Calculated properties

formula; system; functional; remark; result
amorphous In-Ga-Zn-O (In:Ga:Zn = 3:1:2); O atom (bonded to 2 In and 2 Zn at 1.94 to 2.22 Å), non-defective cell, melt-quench realization 5; LAK on r²SCAN geometries; "such values missed their lab check; a learned potential made the glass"; ¹⁷O quadrupole coupling constant (C_Q) 3.17 MHz
amorphous InGaZnO4 with a low mass density of 4.75 g cm⁻³; O atom (bonded to 1 In, 1 Ga and 1 Zn at 1.85 to 2.02 Å), non-defective cell, melt-quench realization 6; r2SCAN meta-GGA; "such values missed their lab check; a learned potential made the glass"; "¹⁷O quadrupole coupling constant (C_Q) 5.51 MHz; asymmetry parameter η of the electric field gradient tensor 0.37"